First-principles data

Tl2RhF6 (Fm-3m) (-2% uniaxial strain along [110]) was studied in DFT-r2SCAN, where its net magnetic moment equals 0.11 μB per atom. Within DFT (LDA), NbMoSe4 (R3m) (at a pressure of 8 GPa) is found to have a density of states within about 0.4 eV of the Fermi level of 0.369 states/eV per atom. NiMg3 (Pm-3m) was studied in PET-OMat-S (machine-learned potential), where its volume equals 17.6 Å³ per atom. GdAgOS (P4/nmm) (at the lattice parameters of GdAgOSe) was studied in optB86b-vdW+U, where its largest spin moment on one atom equals 6.846 μB. Within MACE-MPA-0+D3(BJ) (machine-learned potential), Ba2Ag2S2Se (C2/m) is found to have a formation energy of -1.23 eV per atom. Within r²SCAN+D3(BJ), C6H12N2PdS4 (P-1) (ε_biax = -1% in the (100) plane) (remark: doubtful) is found to have a mean electron effective mass of 5.33 electron masses. TiMoCN (R3m) was studied in DFT-PBEsol, where its density of states within about 0.2 eV of the Fermi level equals 0.388 states/eV per atom and its mean Fermi velocity equals 5.311 10⁵ m/s. Within DFT-PBEsol, BaYPt4 (F-43m) is found to have a lowest optical phonon at the zone centre (negative if imaginary) of 73.86 cm⁻¹. Ta6W5Al (Immm) was studied in MACE-MPA-0 (machine-learned potential), where its lowest optical phonon at the zone centre (negative if imaginary) equals 98.92 cm⁻¹. Within DFT-r2SCAN, Ba2AsVN4 (P4mm) is found to have a density of states within about 0.2 eV of the Fermi level of 0.177 states/eV per atom. Rb4RuO4 (C2/m) was studied in MACE-MPA-0 (machine-learned potential), where its volume equals 22.4 Å³ per atom. Zr2WC2 (P4/mbm) was studied in DFT-r2SCAN, where its volume equals 13.0 Å³ per atom. Within N12, Zr3TiO (Pm-3m) (remark: without LO-TO splitting) is found to have a highest zone-center phonon frequency of 527 cm⁻¹. Within MVS, BeCdHgSe3 (P3m1) (ε_biax = +1% in the (0001) plane) is found to have a hole mass (harmonic mean over directions) of 0.375 m_e. Within EAM (force field), B19 TiAu (Pmma) (-0.75% uniaxial strain parallel to [010]) is found to have an energy relative to the unstrained cell of 0.200 meV/atom and a uniaxial stress, positive in tension of -0.603 GPa. La2Ni2O5 (C2/c) (at 4 GPa) was studied in DFT-r2SCAN, where its volume equals 12.3 Å³ per atom. Within DFT-PBEsol, In3As2Sb (P-3m1) is found to have a volume of 24.2 Å³ per atom. Fe5Al3 (Cmmm) was studied in WC, where its density of states within about 0.2 eV of the Fermi level equals 0.931 states/eV per atom, its spin polarisation near the Fermi level equals -35.47 % and its largest spin moment on one atom equals 1.978 μB. Within DFT-r2SCAN, BaPbHf2O6 (Pmm2) is found to have a formation energy of -3.30 eV per atom. Within DFT-PBEsol, MnFe3 (Fm-3m) is found to have a net magnetic moment of 1.78 μB per atom. NiCu (P3m1) (at a pressure of 8 GPa) was studied in WC, where its net magnetic moment equals 0.19 μB per atom. Within EV93, Na3Mn2BiO6 (C2) (+2.25% biaxial strain in the (001) plane) is found to have a largest spin moment on one atom of 3.599 μB. silver gallium disulfide (Amm2) was studied in DFT-r2SCAN, where its density equals 4.641 g/cm³, its mean distance to the nearest neighbour equals 2.323 Å, its lattice constant a equals 8.052 Å, its lattice constant b equals 7.689 Å, its lattice constant c equals 11.18 Å and its mean distance from the Ga site to its 4 nearest neighbours equals 2.349 Å. In the lab, AgGaS2 (chalcopyrite, I-42d) shows a density of 4.72 g/cm³ (X-ray). ZrMn6GaSn5 (P-6m2) was studied in DFT-r2SCAN, where its density of states within about 0.4 eV of the Fermi level equals 0.656 states/eV per atom, its spin polarisation near the Fermi level equals -37.17 %, its shear modulus (Hill average) equals 54.88 GPa, its Young's modulus (Hill average) equals 132.5 GPa, its elastic constant C11 equals 145.7 GPa and its elastic constant C12 equals 34.05 GPa.